First-principles data

[DD-PBE0 on HSE06 geometries] GaN, Mn_Ga-B_Ga, charge -1, spin 5/2, about C1 symmetry, nucleus: Ga with 4 N at 1.91 to 1.96 Å, 3.2 Å from the atom with the most spin: CQ(⁶⁹Ga) = -9.14 MHz, net spin within the atom's Voronoi cell = 0.007 electrons